{"compound": "chalcopyrite AgGaTe2", "method": "HSE06@PBE", "calculated band-gap energy [eV]": 1.12, "experiment": "band gap 1.32 eV (chalcopyrite, 298 K, direct)"}
{"compound": "Cd6TeS3Se2", "space_group": "Cm", "system": "+1% biaxial strain in the (001) plane", "method": "PBE", "calculated band-gap energy [eV]": 0.47}